First-principles data

Formula & Symmetry & Method & Result \\
\hline
tetragonal CaV₂Ga₄ & I4/mmm, #139 & DFT-r2SCAN & worst-axis ρ0λ 76.7 ×10⁻¹⁶ Ω m² \\
Sr2Mg3Zn4 & Cmce & DFT-r2SCAN & worst-axis ρ0λ 22.5 ×10⁻¹⁶ Ω m² \\
monoclinic Ti₂Nb₈Mo & C2/m, #12 & DFT-r2SCAN & worst-axis ρ0λ 9.48 ×10⁻¹⁶ Ω m² \\
monoclinic palladium(III) oxide (Pd₂O₃) & C2/m, #12 & DFT-r2SCAN & worst-axis ρ0λ 176 ×10⁻¹⁶ Ω m² \\
tetragonal CaPdAuGa₂ & P4/nmm, #129 & DFT-r2SCAN & worst-axis ρ0λ 38.9 ×10⁻¹⁶ Ω m² \\
tetragonal Sc₄GaS₃ & I4/mmm, #139 & DFT-r2SCAN & worst-axis ρ0λ 28.3 ×10⁻¹⁶ Ω m² \\
LaZn4 & I4/mmm & DFT-r2SCAN & worst-axis ρ0λ 14.0 ×10⁻¹⁶ Ω m² \\
orthorhombic HfTiMo₁₄ & Cmmm, #65 & DFT-r2SCAN & worst-axis ρ0λ 10.9 ×10⁻¹⁶ Ω m² \\
tetragonal CaAgIn₃ & I4mm, #107 & DFT-r2SCAN & worst-axis ρ0λ 39.8 ×10⁻¹⁶ Ω m² \\
rhombohedral Ta₂CTe₂ & R3̄m, #166 & r2SCAN+rVV10 & worst-axis ρ0λ 426 ×10⁻¹⁶ Ω m² \\
Ca4AuGa & C2/c & DFT-r2SCAN & worst-axis ρ0λ 32.9 ×10⁻¹⁶ Ω m² \\
YCo3ZnB & P6/mmm & DFT-r2SCAN & worst-axis ρ0λ 15.0 ×10⁻¹⁶ Ω m²; degree of transport spin polarisation 39 % \\
orthorhombic SbTe₃ & Pmmm, #47 & r2SCAN+rVV10 & worst-axis ρ0λ 13.3 ×10⁻¹⁶ Ω m² \\
Sr2Pd3PtAs4 & P-4m2 & DFT-r2SCAN & worst-axis ρ0λ 75.2 ×10⁻¹⁶ Ω m² \\
rhombohedral Sc₄Ni₂RhGa & R3̄m, #166 & DFT-r2SCAN & worst-axis ρ0λ 25.4 ×10⁻¹⁶ Ω m² \\
trigonal La₃SeS₂ & P3̄m1, #164 & r2SCAN+rVV10 & worst-axis ρ0λ 15.1 ×10⁻¹⁶ Ω m² \\
La2Rh3Ga2 & Cmcm & DFT-r2SCAN & worst-axis ρ0λ 49.8 ×10⁻¹⁶ Ω m² \\
monoclinic Y₄CuIn & P2₁/m, #11 & DFT-r2SCAN & worst-axis ρ0λ 50.6 ×10⁻¹⁶ Ω m² \\
tetragonal Nb₅Ru₄Si₄ & I4/m, #87 & DFT-r2SCAN & worst-axis ρ0λ 20.8 ×10⁻¹⁶ Ω m² \\
tetragonal RbAu₄Ga₄ & I4/m, #87 & DFT-r2SCAN & worst-axis ρ0λ 32.9 ×10⁻¹⁶ Ω m² \\
orthorhombic Y₂OsB₆ & Pbam, #55 & DFT-r2SCAN & worst-axis ρ0λ 126 ×10⁻¹⁶ Ω m² \\
LaRuGa5 & P4/mmm & DFT-r2SCAN & worst-axis ρ0λ 21.1 ×10⁻¹⁶ Ω m² \\
tetragonal Y₄CAsS₂ & I4/mmm, #139 & DFT-r2SCAN & worst-axis ρ0λ 30.5 ×10⁻¹⁶ Ω m² \\
Hf3Cu5 & P4/mmm & DFT-r2SCAN & worst-axis ρ0λ 48.0 ×10⁻¹⁶ Ω m² \\